DFT-PBEsol predicts that rhombohedral RbLaAsCl (space group R3m) ((0001) biaxial strain, ε = +1%) has an out-of-plane strain ε⊥ for the (0001) orientation of -0.898 %. DFT-PBEsol predicts that trigonal RuCo (space group P3m1) ((0001) biaxial strain, ε = +1%) has an out-of-plane strain ε⊥ for the (0001) orientation of -0.644 %. DFT-PBEsol gives rhombohedral Zn7S4Se3 (space group R3m) ((0001) biaxial strain, ε = +2.4%) an out-of-plane strain ε⊥ for the (0001) orientation of -1.485 %. r2SCAN+D3(BJ) gives trigonal Te (space group P3221) (-0.8% biaxial strain in the (0001) plane) an out-of-plane strain ε⊥ for the (0001) orientation of 0.502 %.